Calculated properties

Crystal; Symmetry; System; Functional; Remark; Result
gas-phase reaction SnMe3(nPr) → SnHMe3 + propene; -; -; transition-state theory on PBE0-D3(BJ); not checked against measurements; "log10 of the high-pressure rate constant in s⁻¹ (200 °C) -20.7; log10 of the high-pressure rate constant in s⁻¹ (300 °C) -14.7; log10 of the high-pressure rate constant in s⁻¹ (400 °C) -10.5"
La2O3; #164; A-type structure, in shear on (10-11) along [-12-10], other stresses relaxed; r2SCAN; the indices depend on the axes' setting, which may be turned 180° about c from the usual one; "strain normal to the plane (at 21% shear strain) 0.8 %; strain normal to the plane (at 24.5% shear strain) 1.3 %; strain normal to the plane (at 28% shear strain) 1.9 %; strain normal to the plane (at 31.5% shear strain) 2.6 %; strain normal to the plane (at 35% shear strain) 3.5 %"
gaseous SnMe3Br; -; name: bromotrimethyltin; binary-encounter-Bethe (BEB) theory on Hartree-Fock orbitals with an ωB97M-V threshold; not checked against measurements; "electron-impact ionization rate coefficient (Maxwellian electrons, kT = 2 eV) 5.3e-16 m³/s; electron-impact ionization rate coefficient (Maxwellian electrons, kT = 3 eV) 4.2e-15 m³/s; electron-impact ionization rate coefficient (Maxwellian electrons, kT = 5 eV) 2.6e-14 m³/s; electron-impact ionization rate coefficient (Maxwellian electrons, kT = 10 eV) 1.3e-13 m³/s"
(101)-oriented alpha-cristobalite SiO2 with 4.9 Q3 Si-OH surface sites per nm²; -; "band of the bend of CH bonded to two C and Hf (mixed with the C-C stretch of CH bonded to two C and Hf; O-C stretch of CH3 bonded to O; the 2nd highest in wavenumber of 5 such; 6 modes per cell) at the reacting site after the step O-H* + Hf(MeCp)2Me(OMe) → O-Hf(MeCp)2(OMe)* + CH4, 1.6 nm² cell"; r2SCAN+rVV10; "such values missed their lab check in r2SCAN+rVV10; the product may have lower forms"; "harmonic wavenumber (intensity-weighted mean) 1066 cm-1; harmonic wavenumber with D in place of H 885 cm-1"
[La(OH)(H2O)7]²⁺(aq); -; dodecahedral, singlet; ωB97M-V/SMD//B3LYP-D4 with no outer waters; -; "intrinsic atomic orbital charge on La 1.71 e; mean intrinsic atomic orbital charge per water ligand 0.13 e; intrinsic atomic orbital charge on the hydroxide ligand -0.64 e; intrinsic atomic orbital charge on the most positive H 0.427 e"
CdTe; #216; P substituting for Te at the (111) coherent twin boundary, a rotation twin, charge -1; r2SCAN; not checked against measurements; "segregation energy (on the site nearest the fault plane, negative if bound, from the side of the polar fault on which the guest's energy is lower) 0.019 eV; segregation energy (on the lowest site near the fault, negative if bound, from the side of the polar fault on which the guest's energy is lower) 0.008 eV"
bare tetragonal W2N(001), of the β-Mo2N type; -; reaction H2 → H* + H* (with one H going to the surface's N), 1.46 nm² cell, gas at 10 Pa; transition-state theory on rev-vdW-DF2//r2SCAN+rVV10; "r2SCAN+rVV10 missed its lab check on barriers; its electronic state is in doubt; the adsorbed molecule has a nearly broken bond; the product can fall back, so it assumes a further step that takes 1 s; the slab has a lower form; with estimated vibrations"; "log10 of the net rate per site in s⁻¹, ignoring competing reactions (150 °C) -8.7; log10 of the net rate per site in s⁻¹, ignoring competing reactions (250 °C) -9.0; log10 of the net rate per site in s⁻¹, ignoring competing reactions (350 °C) -9.3; log10 of the net rate per site in s⁻¹, ignoring competing reactions (450 °C) -9.4"
clean Si(001)-(2×1) surface; -; "band of the rock of CH3 bonded to Si (mixed with the wag of SiH2 bonded to C and Ge; 2 modes per cell) at the reacting site after the step SiH3CH3(g) → SiH2CH3* + H* (at neighbouring atoms of two dimers in one row (bare Ge and bare Ge)), 2.4 nm² cell"; PBEsol; "not checked against measurements; the product may have lower forms"; infrared intensity (per cell, field normal to the surface) 90 km/mol
Al(CH3)2Cl adsorbed on NiAl(110) exposing both Al and Ni atoms; -; -; rev-vdW-DF2; this method missed its lab check; "adsorption energy (negative if bound) -1.16 eV; formation energy (against Al(s), CH4(g), HCl(g) and H2(g)) -1.01 eV"
HfO2(-111) (monoclinic, clean surface); -; ordered monolayer of the amine C8H19N (R-NH2 → RNH2*, R = octyl), 4.58 molecules per nm², 2 per cell; r2SCAN+rVV10 on rev-vdW-DF2 geometries; not checked against measurements; reaction energy per molecule (from the uncoated surface and the gas, negative if favourable) -1.74 eV
single gas-phase pair of neutral In and La atoms; -; lowest electronic state found, head-on collision, by centre-of-mass energy; scalar-relativistic r2SCAN; not checked against measurements; "distance of closest approach (at 300 eV) 0.997 Å; distance of closest approach (at 1000 eV) 0.735 Å; distance of closest approach (at 3000 eV) 0.531 Å"
Ir(C2H4)2(acac)/CH3CH(CH3)OH thermal ALD process for Ir on Ir(111); -; doses: 10 Pa for 2 s then 100 Pa for 10 s, with 5 s purges, acac: acetylacetonate; a mean-field microkinetic model on optB88-vdW//rev-vdW-DF2 (worse than guessing on published processes); "this model missed its lab check; the model has no sink for the precursor's carbon, so any that stays limits growth; no growth of Ir, with solid C favoured; that may be false, as this functional puts deposition too far uphill; not yet steady"; net Ir growth per cycle (100 °C) 0.0095 atoms/nm²
CoSi2(111) without adsorbates, its outer trilayer consisting of one Co plane between two Si planes; -; "surface Si atom (bonded to 3 Co and 2 Si, and to C of the adsorbate; level with the adsorbate-free surface's top heavy atom) beside intact adsorbed CF2, coverage 0.91 per nm²"; r2SCAN on r2SCAN+rVV10 geometries; at best metastable, as a reacted form is lower; "Bader charge of Si (ground state) 0.98 e; Bader charge of Si (with the core hole, counting its charge) 0.01 e"
gaseous SnH3Ph⁻; -; doublet, anion of: trihydrido(phenyl)tin; ωB97X-D3(BJ); the ion is at best metastable; "shortest Sn-H distance (center to ligand) 1.757 Å; longest Sn-H distance (center to ligand) 1.880 Å; Sn-C distance (center to ligand) 2.203 Å; smallest C-Sn-H angle 90 degrees; largest C-Sn-H angle 103 degrees; smallest H-Sn-H angle 96 degrees"
PO(a) → O(a) + P(a) dissociation step on the Rh(111) facet; -; -; RPBE//rev-vdW-DF2; not checked against measurements; reaction energy (each species adsorbed separately) 0.50 eV
the gas-phase ion-pair formation e⁻ + SiEtCl3 → SiEtCl2⁺ + Cl⁻ + e⁻; -; -; CCSD(T)//ωB97X-D3(BJ); not checked against measurements; thermochemical threshold energy at 0 K 8.43 eV
amorphous oxide of In and Zn in the atomic ratio 1:1; -; "Zn atom (bonded to 4 O; 3.21 Å from the defect) at interstitial H (charge -1; as H on metal; nearest metals Zn at 1.6 Å, Zn at 1.8 Å, In at 2.6 Å, In at 2.8 Å and Zn at 3.2 Å)"; HSE06 on r2SCAN geometries; "such values missed their lab check; a learned potential made the glass; usually not the lowest form at this charge; includes a lasting rearrangement of the glass"; quadrupole coupling C_Q of ⁶⁷Zn 31.2 MHz
single gas-phase pair of neutral In and Lu atoms; -; lowest electronic state found, relative to the separate atoms; scalar-relativistic PBE0; not checked against measurements; "interaction energy (0.4 Å apart) 7781.9 eV; interaction energy (0.45 Å apart) 5363.9 eV; interaction energy (0.5 Å apart) 3779.7 eV; interaction energy (0.6 Å apart) 2030.7 eV; interaction energy (0.7 Å apart) 1159.2 eV; interaction energy (0.8 Å apart) 678.3 eV"
CCHCHCCHC adsorbed on Co(0001); -; -; r2SCAN+rVV10//rev-vdW-DF2; "the same calculation in rev-vdW-DF2 missed its lab check; its magnetic state may differ from rev-vdW-DF2's"; formation energy (against CH4(g) and H2(g)) 8.57 eV
elementary step RuO(OH)* + H* → RuO* + H2O* on Ru(10-15); -; -; harmonic transition-state theory on rev-vdW-DF2; this method missed its lab check on barriers; "log10 of the forward rate constant in s⁻¹ (200 °C, per site at unit coverages) -1.7; log10 of the forward rate constant in s⁻¹ (300 °C, per site at unit coverages) 1.0; log10 of the forward rate constant in s⁻¹ (400 °C, per site at unit coverages) 2.9; log10 of the backward rate constant in s⁻¹ (300 °C, per site at unit coverages) 4.2"
(100)-oriented 180° domain boundary in polar orthorhombic Hf0.5Zr0.5O2, space group Pca2_1; -; with the tetragonal pattern kept and the polar layers in register, cations ordered in planes that alternate along c; r2SCAN+rVV10; not checked against measurements; "calculated band gap (of a single domain, on the supercell's k-mesh) 4.5 eV; calculated band gap (with the walls, on the supercell's k-mesh) 4.2 eV; valence band edge relative to a single domain's 0.17 eV; conduction band edge relative to a single domain's -0.12 eV"
Mo; #229; point defect Ag_Mo; r2SCAN; -; "relaxation volume (216-site supercell) 1.2 Å³; distance from the defect atom to the nearest Mo atom 2.79 Å; Bader charge of the Ag defect atom -0.61 e"
underdense amorphous InGaZnO4 of density 5.24 g/cm³; -; "In atom (with a share of the trapped electrons; neighbours O at 2.06, 2.09 and 2.25 Å; nearest metal In at 2.76 Å; 2.13 Å from the defect) at an O vacancy holding one H (charge -1; as H on metal; the missing O was bonded to 2 In and 2 Zn; nearest metals In at 1.5 Å, In at 2.1 Å, Zn at 2.5 Å, Zn at 2.6 Å and Ga at 3.9 Å)"; HSE06 on r2SCAN geometries; "such values missed their lab check, which had only other elements; a learned potential made the glass; metals trap two of the electrons, and in HSE06 such forms are almost never as stable as charge +1; the sign means little, as η is near 1"; "quadrupole coupling C_Q of ¹¹⁵In -303 MHz; field-gradient asymmetry η 0.96"
Cu (111), bare; -; "reaction HfCl4 → HfCl3* + Cl* at a full inhibitor layer of hexanethiol (bound by HexSH → C6H13S* + ½ H2; 6.1 per nm²), 1.48 nm² cell"; r2SCAN+rVV10; "not checked against measurements; an inhibitor lifts off the surface, over an unknown barrier; from a constrained structure, not a true saddle; includes a rearrangement of the surface; the inhibitors move aside, over an unknown barrier; the top may be a constrained point on the way into the layer"; "transition-state energy (relative to the separated reactants) 1.57 eV; activation barrier (from the adsorbed state) 1.87 eV; shift of the transition-state energy by the inhibitor (inhibited less uninhibited surface, each at its best site) 2.69 eV"